Simulation summary

Task: estimate the r2SCAN+D4 result for the (301) surface of SbSeBr (Pnma).
Answer: surface energy 0.2 J/m²

Task: estimate the DFT-r2SCAN result for the Zr2NbGe2(211) surface (Immm).
Answer: surface energy 1.6 J/m²

Q: What does r2SCAN+rVV10 give for the chalcopyrite BeSiSb2(102) surface?
A: The surface energy is 1.0 J/m².

Task: estimate the DFT-r2SCAN result for the NbFe2Ni8Ga5(221) surface (P4/mmm).
Answer: surface energy 1.9 J/m²

Task: estimate the DFT-r2SCAN result for the V6Mo5Ru(121) surface (Immm).
Answer: surface energy 3.2 J/m²

Task: estimate the DFT-r2SCAN result for the TaNiB2(118) surface (I41/amd).
Answer: surface energy 2.8 J/m²

Q: What does DFT-r2SCAN give for the RhIrP(111) surface (Fm-3m)?
A: The surface energy is 1.8 J/m².

Task: estimate the DFT-r2SCAN result for the ThAl2(110) surface (I41/amd).
Answer: surface energy 1.4 J/m²